First-principles data

monoclinic RbCsH$_{2}$Te$_{2}$ in Pm, #6 by GGA-PBEsol -> reciprocal of the direction-averaged inverse hole effective mass 0.657 m0
HfTi2Fe3Al6 in Imm2 by r²SCAN (remark: doubtful) -> reciprocal of the direction-averaged inverse hole effective mass 0.748 m0
monoclinic SbOCl$_{2}$Br in C2/m, #12 by LDA (remark: doubtful) -> reciprocal of the direction-averaged inverse hole effective mass 1.959 m0
tetragonal BaSO$_{4}$ in I4$_{1}$/amd, #141 by AM05 -> reciprocal of the direction-averaged inverse hole effective mass 5.186 m0
monoclinic NbTaBaO$_{6}$ in Cm, #8 by r²SCAN (remark: doubtful) -> reciprocal of the direction-averaged inverse hole effective mass 1.372 m0
monoclinic Al$_{7}$InN$_{5}$P$_{3}$ in Pm, #6 by HSEsol -> reciprocal of the direction-averaged inverse hole effective mass 0.463 m0
tetragonal AgLi$_{2}$NaI$_{4}$ in I$\bar{4}$2m, #121 by r²SCAN -> reciprocal of the direction-averaged inverse hole effective mass 1.113 m0
trigonal Cd$_{5}$MgSe$_{2}$Te$_{4}$ in P3m1, #156 by r²SCAN -> reciprocal of the direction-averaged inverse hole effective mass 0.318 m0